DFT results

[PBEsol] hexagonal SrNi₂Ge [P6₃/mmc, #194]: formation energy from the elements = -0.43 eV/atom
[HSE06] cubic zirconium monogermanide [Fm3̄m, #225] (remark: doubtful: it includes the strain energy of another functional's geometry): formation energy from the elements = -0.85 eV/atom
[PBEsol+D3] tetragonal Cs₂PbCl₅Br [I4mm, #107]: formation energy from the elements = -1.54 eV/atom
[optB88-vdW] dehydroxylated pyrophyllite (Al₂Si₄O₁₁) (remark: doubtful: it includes the strain energy of another functional's geometry): formation energy from the elements = -3.00 eV/atom
[optB88-vdW] monoclinic HfPtSSe₃ [Pm, #6]: formation energy from the elements = -0.92 eV/atom
[r2SCAN+D3(BJ)] AuBO2 [C2/c]: formation energy from the elements = -1.39 eV/atom
[PBEsol] RbYLuF7 [Amm2]: formation energy from the elements = -3.87 eV/atom
[SevenNet-l3i5 (machine-learned potential)] NbMo2 [Fd-3m]: formation energy from the elements = -0.05 eV/atom